Computed values

With DD-RSH-CAM, we obtain for interstitial Mo in MgZnSe2 in P-4m2 (an ordered alloy) a d<sub>NN</sub>(Mo–Se) at q = +3 of 2.69 Å, a d<sub>NN</sub>(Mo–Se) at q = +2 of 2.66 Å, a d<sub>NN</sub>(Mo–Zn) at q = +1 of 2.63 Å, a d<sub>NN</sub>(Mo–Zn) at q = 0 of 2.59 Å and a d<sub>NN</sub>(Mo–Zn) at q = -1 of 2.52 Å.